First-principles data

| compound | system | theory | remark | infrared intensity lost (per cell, as that of one line of the same height) [km/mol] |
|---|---|---|---|---|
| α-cristobalite SiO2(101) with 4.9 single silanols per nm² | loss peak (mostly the O-H stretch of weakly hydrogen-bonded OH bonded to Si) in the infrared difference spectrum (after less before, reacting groups only, field normal to the surface, 20 cm-1 line width) of the step O-SiMe3* + AlMe2(OiPr) → O-AlMe(OiPr)* + SiMe4 (earlier: SiMe3(NMe2) binds at O-H and loses NMe2 as HNMe2), 1.6 nm² cell | r²SCAN+rVV10 | not checked against measurements; the product may have lower forms | 17 |
| (0001) surface of β-Si<sub>3</sub>N<sub>4</sub> bearing 6.0 NH<sub>2</sub> and 6.0 NH per square nanometer | loss peak (mostly the bend of NH bonded to two Si) in the infrared difference spectrum (after less before, reacting groups only, field normal to the surface, 20 cm-1 line width) of the step N-H* + Si(nPr)Cl3 → N-Si(nPr)Cl2* + HCl, 1.5 nm² cell | r²SCAN+rVV10 | not checked against measurements; the product may have lower forms | 21 |